- RbK3Cl4 in Im-3m: r2SCAN+rVV10 ρ 2.65 g/cm3, ΔE vs. competing phases 29 meV atom⁻¹, crystal binding energy relative to isolated atoms 3.36 eV atom⁻¹; vs measured: K0.75Rb0.25Cl (alloy, rock salt, Fm-3m): density 2.218 g/cm³ (300 K, X-ray density)
- Fe4IrP in P-3m1: r²SCAN ρ 10.27 g/cm3, crystal binding energy relative to isolated atoms 4.97 eV atom⁻¹, DOS(E_F) 0.503 per eV per atom
- BaNbS3 in P63/mmc: r²SCAN ρ 4.57 g/cm3, crystal binding energy relative to isolated atoms 5.21 eV atom⁻¹, DOS(E_F) 0.26 per eV per atom
- Co3H4Mn2O10 in Cm: r2SCAN+rVV10 ρ 5.21 g/cm3, ΔE vs. competing phases 22 meV atom⁻¹, crystal binding energy relative to isolated atoms 4.63 eV atom⁻¹
- Na5InS4 in P21/m: r²SCAN ρ 2.56 g/cm3, ΔE vs. competing phases -15 meV atom⁻¹, crystal binding energy relative to isolated atoms 3.19 eV atom⁻¹
- AsLa3Sb3Sr2 in P63/mcm: r²SCAN ρ 5.83 g/cm3, ΔE vs. competing phases 57 meV atom⁻¹, crystal binding energy relative to isolated atoms 4.28 eV atom⁻¹, DOS(E_F) 0.69 per eV per atom
- Ba4Mo13O14N7 in Pmna: r²SCAN ρ 7.46 g/cm3, ΔE vs. competing phases 28 meV atom⁻¹, crystal binding energy relative to isolated atoms 5.81 eV atom⁻¹, DOS(E_F) 0.36 per eV per atom
- MgO2V in R-3m: PBE ρ 4.43 g/cm3, crystal binding energy relative to isolated atoms 5.32 eV atom⁻¹
- CuMnSe2 in I-42d: r2SCAN+rVV10 ρ 5.25 g/cm3, ΔE vs. competing phases 49 meV atom⁻¹, crystal binding energy relative to isolated atoms 3.78 eV atom⁻¹, DOS(E_F) 0.43 per eV per atom
- Cs2TiI6 in Fm-3m: r2SCAN+rVV10 ρ 4.79 g/cm3, ΔE vs. competing phases -64 meV atom⁻¹, crystal binding energy relative to isolated atoms 3.02 eV atom⁻¹
- CSi3V5 Nowotny phase: r²SCAN ρ 5.47 g/cm3, ΔE vs. competing phases 23 meV atom⁻¹, crystal binding energy relative to isolated atoms 5.64 eV atom⁻¹, DOS(E_F) 0.73 per eV per atom
- Cs3CuO3 in Cmcm: r2SCAN+rVV10 ρ 5.01 g/cm3, ΔE vs. competing phases 34 meV atom⁻¹, crystal binding energy relative to isolated atoms 3.33 eV atom⁻¹